Computed values

| Compound | Space group | Case | Functional | Remark | Result |
|---|---|---|---|---|---|
| amorphous indium gallium zinc oxide with an atomic ratio of In:Ga:Zn = 2:1:1 | - | O atom (of a hydroxyl; neighbours In at 2.10 Å (which has 5 O), In at 2.17 Å (5 O), In at 2.27 Å (6 O); H at 0.997 Å; 1.0 Å from the defect) at interstitial H (charge +1; as a hydroxyl; nearest metals In at 2.4 Å, In at 2.5 Å, Ga at 2.6 Å, In at 2.8 Å and In at 3.0 Å) | r2SCAN ΔSCF | a learned potential made the glass; without the cell's charged background, about 0.2 eV higher per unit of positive charge | O 1s core-level shift (CLS) from the mean O binding energy in the pristine film 1.80 eV |
| monoclinic HfO2(010) between TiN(001) electrodes with 3.7 more O per nm² | - | O atom (bonded to 3 Hf at 2.00 to 2.13 Å; 2.8 Å from the defect's centre; 4.2 Å into the monoclinic HfO2(010) from the electrode's outer plane) at F on O's site (2.0 Å into the monoclinic HfO2(010) from the electrode's outer plane) in a stack | PBEsol ΔSCF on r2SCAN geometries | atoms' shifts narrowly missed their lab check; one small model of the interface; the shift's zero is unsure by a few tenths of an eV | O 1s core-level shift relative to the mean binding energy 3 to 5.5 Å from the metal in defect-free monoclinic HfO2(010) -0.07 eV; initial-state binding-energy shift ΔE_init of O 1s w.r.t. the site average in pristine m-HfO2(010) at a distance of 3 to 5.5 Å from the metal -0.12 eV; final-state term of ΔEB(O 1s) relative to the mean EB at 3–5.5 Å from the metal in defect-free monoclinic HfO2(010) 0.05 eV |
| β-Ga2O3 | C2/m | F on O's site next to a vacancy of Ga, charge -2, on the Ga site with 4 O at 1.84 to 1.87 Å, the Ga site with 4 O at 1.84 to 1.87 Å, the Ga site with 4 O at 1.84 to 1.87 Å and the O site with 3 Ga at 1.84 to 1.94 Å, atom: O with 3 Ga at 1.89 to 1.94 Å, 2.0 Å from the defect | r2SCAN ΔSCF | such values missed their lab check | ΔEB(O 1s) relative to the same site in the perfect lattice -1.83 eV; O 1s core-level shift with respect to the site-averaged pristine bulk value -1.73 eV; initial-state contribution to the O 1s core-level shift relative to the same site in the perfect crystal -1.91 eV; core-hole screening component of the oxygen 1s XPS chemical shift vs. the same crystallographic site in the defect-free crystal 0.08 eV |
| amorphous InGaZnO4 (a-InGaZnO4) | - | O atom (neighbours Ga at 1.81 Å (which has 4 O), Zn at 1.94 Å (4 O), Zn at 2.01 Å (3 O), Zn at 2.46 Å (5 O); 2.49 Å from the defect) at interstitial H (charge -1; as H on metal; nearest metals Zn at 1.7 Å, Zn at 1.8 Å, Ga at 3.0 Å, Ga at 3.0 Å and Zn at 3.2 Å) | r2SCAN ΔSCF | not checked against measurements; a learned potential made the glass; usually not the lowest form at this charge; without the cell's charged background, about 0.2 eV higher per unit of positive charge | O 1s core-level shift (CLS) from the mean O binding energy in the pristine film -0.53 eV |
| amorphous HfO2 film on amorphous InGaZnO4 | - | O atom (bonded to 1 Zn at 1.92 Å and 2 In at 2.06 to 2.10 Å; 3.2 Å from the defect's centre; 4.6 Å into the amorphous InGaZnO4 from the interface) at an O vacancy (charge 0; 5.2 Å into the amorphous InGaZnO4 from the interface) in a stack | HSE06 ΔSCF | atoms' shifts narrowly missed their lab check; one small model of the interface | ΔBE(O 1s) vs. the interior mean of defect-free amorphous InGaZnO4 -1.09 eV |
| 4H-SiC(0001), with one H on each top Si atom | - | O atom (in H3O4Ru; bonded to H and Ru, and to Si of the surface; O-Ru 2.25 Å, O-surface Si 1.70 Å) of reacted RuO4 (split into ORu (on C and Si) and 3 × OH (with H from the slab, on Si)), coverage 1.02 per nm² | r2SCAN ΔSCF on r2SCAN+rVV10 geometries | not checked against measurements; other products may be lower | O 1s BE shift (reference: O attached to Ru in RuO4 vapor) -1.28 eV; initial-state part of BE(O 1s) − BE(1s of Ru-bonded O in RuO4 gas) -0.94 eV; electronic relaxation part of the oxygen 1s XPS shift, referenced to O attached to Ru in RuO4 vapour -0.34 eV |
| amorphous indium gallium zinc oxide with an atomic ratio of In:Ga:Zn = 4:2:3 | - | O atom (neighbours Ga at 1.88 Å (which has 4 O), Zn at 1.97 Å (4 O), Zn at 2.08 Å (4 O), In at 2.18 Å (6 O)), defect-free, melt-quenched sample 5 | r2SCAN ΔSCF | not checked against measurements; a learned potential made the glass | O 1s core-level shift (CLS) from the mean O binding energy in the pristine film 0.37 eV |
| amorphous indium gallium zinc oxide with an atomic ratio of In:Ga:Zn = 5:1:6 | - | O atom (neighbours Ga at 1.86 Å (which has 4 O), Zn at 1.96 Å (4 O), In at 2.15 Å (5 O), Zn at 2.29 Å (4 O); 2.83 Å from the defect) at an O vacancy (charge +2; the missing O was bonded to 1 In, 1 Ga and 2 Zn; nearest metals In at 2.2 Å, Zn at 2.6 Å, Zn at 2.8 Å, Ga at 2.9 Å and Zn at 3.0 Å) | LAK ΔSCF on r2SCAN geometries | not checked against measurements; a learned potential made the glass; the structure isn't a minimum in HSE06; without the cell's charged background, about 0.2 eV higher per unit of positive charge | O 1s core-level shift (CLS) from the mean O binding energy in the pristine film 0.73 eV |